DFT results

Task: estimate the r2SCAN meta-GGA result for interstitial molecular H₂ in amorphous InGaZnO₄ (mean over sites next to voids) (remark: a learned potential made the glass; not checked against measurements).
Answer: minimum activation energy for a single H₂ diffusion jump in the 0 charge state 0.81 eV

Q: What does r2SCAN meta-GGA give for wurtzite GaN co-doped with Ca (4.17% of cation sites) and Ge (4.17% of cation sites) (stress-free, single Ga₄₄Ca₂Ge₂N₄₈ special quasirandom structure, collective polarization reversal through the hexagonal-BN-like intermediate) (remark: not checked against measurements)?
A: The polarization reversal barrier is 470.2 meV per formula unit, the reaction energy of polarization switching, E_final − E_initial, without dopant rearrangement is 1.6 meV per formula unit and the ferroelectric polarization P_s along c, half of the total reversal 2P_s is 131.6 μC/cm2.